At the r²SCAN level, Nd3UO6Cl3 (space group P63/m, No. 176) (T/K = 300) shows a lattice component of thermal conductivity (κ_l) of 1.5 W m-1 K-1, a k_L (no isotope scattering) of 1.6 W m-1 K-1, a lattice thermal conductivity κ_L for 100 nm grains of 1.3 W m-1 K-1, a phononic thermal diffusivity of 0.71 mm²/s, a constant-volume heat capacity of 2.16 MJ/(m³ K) and a mode-heat-capacity-weighted average anharmonic linewidth as a percentage of frequency of 3.3.